Computed values

Within HISS, O vacancy with added H near the amorphous Al₂O₃/amorphous InGaZnO₄ interface (within non-crystalline Al₂O₃, 0.6 Å from interface no. 1) (remark: one site in one model; a lower structure may be missing; the passivant doesn't stay bonded at the defect; its depth differs with its charge; not checked against measurements) is found to have an E_b(H) at E_F = E_V of a-InGaZnO₄ (vs. free H atom, E_b > 0 means bound) of 5.93 eV, a H binding energy with E_F at midgap of a-InGaZnO₄ (free-atom reference, positive = bound) of 4.16 eV and a detachment energy of hydrogen as a free atom when the Fermi level lies at the conduction band edge of amorphous InGaZnO₄ of 2.38 eV.

Within BEEF-vdW on rescaled rev-vdW-DF2 geometries, Sb in place of one Rh atom 3.3 Å below the Si-terminated MnP-type RhSi(011) surface (axes b < a < c) (remark: the same calculation in rev-vdW-DF2 missed its lab check on pure metals; a whole plane shifted sideways, so it may depend on the slab's size; metastable, as a structure with a displaced host atom lies lower) is found to have a formation energy of substitutional Sb at the Rh site relative to SbH₃(g) − 3/2 H₂(g) and Rh(s) of 2.21 eV.

self-trapped holes (peroxide, charge state +2) in amorphous In-Zn-O (In:Zn = 2:1) (on atoms within a few Å of an O site at the top of the valence band, originally bonded to Zn at 1.90 Å, Zn at 1.91 Å, Zn at 1.98 Å, Zn at 2.11 Å, Fermi level at the conduction band minimum, against the perfect film) was studied in DFT (r2SCAN) (remark: a learned potential made the glass; not checked against measurements, and a related check on crystals missed; one site in one model; the holes would rather be in the valence band), where its formation energy at charge +2 equals 2.28 eV.

the gas-phase dissociative ionization e⁻ + Zr(CH2tBu)Cl3 → ZrCl3 + CH2tBu⁺ (rearranged) + 2 e⁻ was studied in r2SCAN-D4//ωB97X-D3(BJ) (remark: not checked against measurements), where its minimum energy thermochemically required for the reaction at 0 K equals 9.19 eV.

Within ωB97X-D3(BJ), the exchange reaction TaI₅(g) + Si₂H₆(g) → TaHI₄(g) + SiH₃SiH₂I(g) is found to have a reacting Ta-I bond length in reactant 1 of 2.61 angstrom, a Ta–I Mayer bond order in the first reactant (reacting bond) of 1.26, a Hirshfeld stockholder charge of the first reactant's tantalum atom of 0.34 e, a Si–H bond length (reacting bond, second reactant) of 1.49 angstrom, a Mayer bond order of the second reactant's reacting silicon–hydrogen bond of 0.95 and a reaction-site Si charge in the second reactant from Hirshfeld population analysis of 0.2 e.

The reaction [C4H7O]* + HfCp(NMe2)3 → NMe2* + [C4H7O]Hf(C5H5)(NMe2)2* (HfCp(NMe2)3 = (cyclopentadienyl)tris(dimethylamido)hafnium) at a full inhibitor layer of butanal (bound by butanal → C4H7O* + ½ H2; 3.8 per nm²) on bare (0001) face of ruthenium (1.57 nm² periodic slab, gas held at 10 Pa) was studied in transition-state theory on optB88-vdW//r2SCAN+rVV10 (remark: not checked against measurements; an unconfirmed saddle; with estimated vibrations), where its log10 k_fwd (k_fwd in s⁻¹, adsorbed reactant) at 250 °C equals -17.1.

An O atom (bonded to 1 In, 1 Ga and 1 Zn; 2.96 Å from the defect) at an O vacancy holding one H (charge +1; as H on metal; the missing O was bonded to 2 In, 1 Ga and 1 Zn; nearest metals Zn at 2.1 Å, Ga at 2.2 Å, In at 2.6 Å, In at 2.7 Å and Ga at 3.3 Å) in amorphous InGaZnO4 of low density (4.75 g/cm³) was studied in LAK on r2SCAN geometries (remark: such values missed their lab check; a learned potential made the glass), where its ¹⁷O NMR quadrupolar coupling parameter C_Q equals 4.30 MHz.

A surface Hf atom (bonded to 6 O, and to N of the adsorbate; 1.4 Å below the adsorbate-free surface's top heavy atom) beside intact adsorbed Hf(NMe2)4 on a-HfO₂ with OH coverage of 6.7 nm⁻² (at a coverage of 0.84/nm²) was studied in HSE06 ΔSCF on r2SCAN+rVV10 geometries (remark: its lab check passed, but had no case like this; one small patch, and a learned potential made the glass; at best metastable, as a reacted form is lower; a bond of the surface opens; less sure for a transition metal in a compound), where its Hf 4f7/2 CLS relative to the substrate component equals 0.64 eV.

cubic gallium arsenide (space group #216) (compression ∥ [100], all other σ_ij = 0) was studied in RPBE (remark: not checked against measurements), where its ideal compressive strength (first maximum of the true stress) equals 8.10 GPa and its engineering compressive strain at the ideal compressive strength equals 20 %.

Within r2SCAN+rVV10//rev-vdW-DF2, TiCl4 adsorbed on Si-terminated C54-TiSi2(111) precovered with 10.3 Cl per nm² (1.36 nm² cell) (remark: may include a further rebuilding of the surface; a rough estimate, and no saddle; the path's top lies elsewhere) is found to have a penetration barrier through the adlayer, relative to the gas-phase molecule of 0.85 eV.

Within r2SCAN-D4//ωB97X-D3(BJ), the gas-phase electron-impact dissociative ionization e + CoOBr₂ → CoBr₂⁺ + O + 2e (remark: not checked against measurements; a ground state's spin is unsure) is found to have a minimum energy thermochemically required for the reaction at 0 K of 12.50 eV.

An Al–C defect pair (Al_Si–Cᵢ) in 4H-silicon carbide (space group #186) (4H polytype, charge 0, spin 1/2, on the quasi-cubic site of Si, about Cs symmetry, nucleus: C with 4 Si at 1.88 to 1.91 Å, 2.72 Å from the atom with the most spin, mean of 2 alike) was studied in r2SCAN on HSE06 geometries, where its net unpaired spin inside the atomic Voronoi polyhedron equals 0.043 electrons.

the reaction Ir(CH₂CHCH₂)(CO)₃(g) + Si₂H₆(g) → Ir(SiH₃)(CO)₃(g) + SiH₃CH₂CHCH₂(g) was studied in r2SCAN-D4 on a saddle from the learned potential OrbMol-v2 (remark: not checked against measurements; DFT didn't confirm this saddle), where its ΔE_el(separated reactants → TS) for step 1 of 2 on the singlet potential energy surface equals 72.6 kJ/mol.

Within ωB97M-V//ωB97X-D3(BJ), the gas-phase reaction Hf(CH3)2Cp2 + cyclo[OSiH2OSiH2OSiH2OSiH2] → Hf(OSiH2OSiH2OSiH2OSiH2CH3)(CH3)Cp2 (second reactant: a molecular model of a siloxane ring of four Si; surface modeled: silica) is found to have a κ_Eck at 100 °C for the highest-lying TS of 1, a κ_Eck at 200 °C for the highest-lying TS of 1, a κ_Eck at 300 °C for the highest-lying TS of 1 and a κ_Eck at 400 °C for the highest-lying TS of 1.

The etch step (*Ge)(*Si)(*SiCl)GeCl + HCl(g) → (*Ge)(*Si)GeCl2 + *SiHCl (HCl breaking the Ge-Si dimer bond) on Cl-terminated Si₀.₅Ge₀.₅(100)-(2×1) with one Cl per dimer atom (at the Ge that starts bonded to Cl at 2.16, Si at 2.41, Si at 2.47 and Ge at 2.44 Å, whose 2.47 Å bond breaks, 1.22 nm² cell) was studied in transition-state theory on HSE06-D3(BJ)//r2SCAN+rVV10 (remark: r2SCAN+rVV10 missed its lab check on barriers; a lower path may exist; one random arrangement of the alloy), where its log10(r/s⁻¹) for barrier crossing per vacant site from the gas at 1 Torr and 25 °C equals -26.0, its log10(r/s⁻¹) for barrier crossing per vacant site from the gas at 1 Torr and 250 °C equals -13.5, its log10(r/s⁻¹) for barrier crossing per vacant site from the gas at 1 Torr and 600 °C equals -6.7, its log₁₀[k(25 °C)/s⁻¹] for reaction from the adsorbed complex equals -19.6 and its log₁₀[k(250 °C)/s⁻¹] for reaction from the adsorbed complex equals -6.2.

Within ωB97M-V//ωB97X-D3(BJ), the exchange reaction SiH(CH₃)₃(g) + BH₃(g) → SiH₂(CH₃)₂(g) + BH₂CH₃(g) (remark: not checked against measurements) is found to have an enthalpy of activation at 298 K (singlet pathway, from separated reactants) of 45.3 kJ/mol.

Within rev-vdW-DF2//r2SCAN+rVV10, the reaction [C4H10O2Si]H* + Ru(EtCp)2 → [C4H10O2Si]Ru(EtCp)* + EtCpH (Ru(EtCp)2 = bis(ethylcyclopentadienyl)ruthenium) at a full inhibitor layer of butyltrihydroxysilane (bound by Si(nBu)(OH)3 + H* → SiC4H11O2* + H2O; 2.8 per nm²), less one molecule per cell, on amorphous SiO₂ with 4.1×10¹⁴ OH/cm² (slab cell with a surface area of 1.45 nm²) (remark: not checked against measurements; one patch of a glass that a learned potential made; the slab has a lower form) is found to have a reaction energy to the adsorbed products, relative to the separated reactants of 0.14 eV.

the first transition state in the aqueous oxidation of the In-As bond of In(OH)2(H2O)-AsH2 (a cluster model of InAs) by H2O2 with H3O⁺ (3 further explicit waters, etchant at 1 mol/L, its parts already together, multistep oxidation; at this point: As-O forms, O-O breaks and 2 H transfers) was studied in ωB97M-V/SMD//B3LYP-D4 (remark: probably too high, as this functional overestimates saddles with a long O-O bond), where its bond order (Wiberg) of the In–As linkage to the departing fragment equals 0.89, its IAO partial charge of the central In equals 1.36 e and its partial charge on the leaving arsenic from intrinsic atomic orbital analysis equals 0.12 e.

The recoil ejection of SiCl from the surface of H/Si(111) (initially one H atop each surface Si) with 5.2 × 10¹⁴ cm⁻² of the H replaced by Cl (COM kick to SiCl along the outward normal, 3 Si-Si bonds to slab, group's Si at depth 2.07 Å from topmost atom, A_cell = 1.15 nm², T = 0 K) was studied in RPBE on r2SCAN geometries (remark: the same calculation in r2SCAN missed its lab check on differences between elements' cohesive energies), where its frozen-fragment dissociation energy for loss of neutral SiCl equals 5.21 eV.

the reaction Ni(dmap)2* → Ni(CH3N(CH2)CH2CH(CH3)O)(dmap)* + H* on Ni(111) (dmap: 1-dimethylamino-2-propoxide) was studied in RPBE//rev-vdW-DF2, where its E_a,app (from the gas-phase reactant) equals 1.36 eV.

NH₃ on hydroxylated α-Al₂O₃(11̄02) (4.1 terminal OH, 4.1 bridging OH per nm²) (not dissociated, surface concentration 0.82E14 cm-2) was studied in HSE06-D3//r2SCAN+rVV10 (remark: not checked against measurements), where its adsorption energy (negative if bound) equals -1.98 eV.

Within ωB97M-V//ωB97X-D3(BJ), gaseous SnMe3(NHtBu) (name: (tert-butylamido)trimethyltin) (remark: the ion is at best metastable) is found to have a tin 5p content of the orbital containing the added electron in the relaxed negative ion of 32 %, a tin 5s content of the orbital containing the added electron in the relaxed negative ion of 18 %, a nitrogen 2p content of the orbital containing the added electron in the relaxed negative ion of 16 %, a carbon 2p content of the orbital containing the added electron in the relaxed negative ion of 14 %, a carbon 2s content of the orbital containing the added electron in the relaxed negative ion of 5 % and a hydrogen 1s content of the orbital containing the added electron in the relaxed negative ion of 5 %.

Sb on P's site in zinc-blende BP (space group F-43m) (neutral) was studied in DFT (r2SCAN), where its Sb–B distance to the 4 nearest B neighbors equals 2.17 angstrom and its force constant k of the Sb–B stretch (4 nearest B atoms) equals 11.3 eV/Å².

Within DFT (r2SCAN), O vacancy with added N near the amorphous SiO₂/amorphous InGaZnO₄ interface (model 2) (within non-crystalline SiO₂, 1.7 Å from interface no. 1) (remark: one site in one model; shallow levels aren't counted) is found to have a stable charge state at the VBM of amorphous InGaZnO₄ of 2 e and an equilibrium charge state at E_F = E_C in a-InGaZnO₄ of 0.00 e.